{"formula": "second transition state in the aqueous cleavage of the Si-O bond of C8H24O4Si4 (SMILES C[Si]1(C)O[Si](C)(C)O[Si:1](C)(C)[O:2][Si](C)(C)O1, between its mapped atoms) by acid hydrolysis with H3O⁺", "case": "3 further explicit waters, etchant at 1 mol/L, associative path; at this point: Si-O breaks and H transfer", "xc": "ωB97M-V/SMD//B3LYP-D4", "Wiberg bond index (WBI) for the Si-O bond to the departing group": 0.24, "IAO partial charge of the central Si [e]": 1.66, "IAO partial charge of the leaving oxygen atom [e]": -0.84}
{"formula": "first intermediate in the aqueous cleavage of the Si-O bond of SiH3-OH by HF", "case": "3 further explicit waters, etchant at 1 mol/L, associative path; at this point: adduct", "xc": "ωB97M-V/SMD//B3LYP-D4", "Wiberg bond index (WBI) for the Si-O bond to the departing group": 0.46, "IAO partial charge of the central Si [e]": 1.07, "IAO partial charge of the leaving oxygen atom [e]": -0.85, "bond order (Wiberg) of the new Si–F linkage": 0.42}
{"formula": "third transition state in the aqueous cleavage of the Si-O bond of Si(OH)2-O in the ring Si(OH)2O(SiH2O) (a cluster model of strained SiO2) by acid hydrolysis with H3O⁺", "case": "3 further explicit waters, etchant at 1 mol/L, associative path; at this point: Si-O breaks and 3 H transfers", "xc": "ωB97M-V/SMD//B3LYP-D4", "Wiberg bond index (WBI) for the Si-O bond to the departing group": 0.52, "IAO partial charge of the central Si [e]": 1.88, "IAO partial charge of the leaving oxygen atom [e]": -1.05}
{"formula": "third transition state in the aqueous cleavage of the Si-O bond of Si(OH)3-OH by HF with acetic acid", "case": "3 further explicit waters, etchant at 1 mol/L, its parts already together, associative path; at this point: Si-O breaks", "xc": "ωB97M-V/SMD//B3LYP-D4", "Wiberg bond index (WBI) for the Si-O bond to the departing group": 0.24, "IAO partial charge of the central Si [e]": 1.95, "IAO partial charge of the leaving oxygen atom [e]": -0.76}
{"formula": "intermediate minimum on the reaction profile for Si–O scission by OH⁻ in the water-solvated SiO2 model cluster Si(OH)2F-OSi(OH)3", "case": "4 further explicit waters, etchant at 1 mol/L, associative path; at this point: adduct", "xc": "ωB97M-V/SMD//B3LYP-D4", "Wiberg bond index (WBI) for the Si-O bond to the departing group": 0.57, "IAO partial charge of the central Si [e]": 1.92, "IAO partial charge of the leaving oxygen atom [e]": -1.04}
{"formula": "second intermediate in the aqueous cleavage of the Si-O bond of Si(OH)3-OSi(OH)F2 (a cluster model of SiO2) by HF with H3O⁺", "case": "3 further explicit waters, etchant at 1 mol/L, its parts already together, associative path; at this point: adduct", "xc": "ωB97M-V/SMD//B3LYP-D4", "Wiberg bond index (WBI) for the Si-O bond to the departing group": 0.52, "IAO partial charge of the central Si [e]": 1.94, "IAO partial charge of the leaving oxygen atom [e]": -1.04, "bond order (Wiberg) of the new Si–F linkage": 0.50}
{"formula": "first intermediate (IM1) of the aqueous Si(OSiH3)2Cl-OSiH3 + HF reaction (Si–O cleavage, SiO2 cluster model)", "case": "3 further explicit waters, etchant at 1 mol/L, associative path; at this point: adduct", "xc": "ωB97M-V/SMD//B3LYP-D4", "Wiberg bond index (WBI) for the Si-O bond to the departing group": 0.72, "IAO partial charge of the central Si [e]": 1.81, "IAO partial charge of the leaving oxygen atom [e]": -1.01, "bond order (Wiberg) of the new Si–F linkage": 0.45}
{"formula": "first intermediate in the aqueous cleavage of the Si-O bond of SiF3-OB(OH)3⁻ (a cluster model of borosilicate glass) by F⁻", "case": "3 further explicit waters, etchant at 1 mol/L, associative path; at this point: adduct", "xc": "ωB97M-V/SMD//B3LYP-D4", "remark": "continuum solvation is poor at so high a charge", "Wiberg bond index (WBI) for the Si-O bond to the departing group": 0.76, "IAO partial charge of the central Si [e]": 2.02, "IAO partial charge of the leaving oxygen atom [e]": -0.94}